First-principles data

According to PBEsol, Ge2HfSnO6 (#123) has a theoretical smallest direct gap of 1.630 eV.
At the PBE0 level, Ga2B2AsPSb2 (#6) shows a theoretical smallest direct gap of 0.969 eV.
At the HSE06 level, ordered In0.5Sc0.5N (#156) shows a theoretical smallest direct gap of 2.355 eV.
According to PBE, ordered Sc0.6In0.4N (#12) (+1% [001] uniaxial strain, lateral dimensions fixed) has a theoretical smallest direct gap of 1.380 eV.
According to PBE, tausonite (SrTiO3) has a theoretical smallest direct gap of 2.209 eV. Experimentally, SrTiO3 (Pm-3m) has a smallest direct gap of 3.75 eV (cubic perovskite).
According to HSE06, BaSrTiSnO6 (#47) has a theoretical smallest direct gap of 4.490 eV.
At the rSCAN level, Pb2SnTiO6 (P4mm) shows a theoretical smallest direct gap of 2.692 eV.
At the HSE06 level, PbSe (P63/mmc) shows a theoretical smallest direct gap of 1.761 eV. In the lab, PbSe (rocksalt, Fm-3m) shows a smallest direct gap of 0.29 eV (300 K, direct).
According to HSE06@PBE, Mg5Cd3S8 (P222) has a theoretical smallest direct gap of 3.412 eV.
At the HSE06@PBE level, Cs2TlBiBr6 (#225) (-2.4% biaxial strain parallel to (001), zero out-of-plane strain) shows a theoretical smallest direct gap of 1.877 eV.
According to HSE06@PBE, WMoS3Se (#156) ((0001)-plane biaxial strain: -3%) has a theoretical smallest direct gap of 2.284 eV.
According to PBE0@PBE, ordered Mg0.5Cd0.5Se (#160) (P = 4.5 GPa) has a theoretical smallest direct gap of 3.128 eV.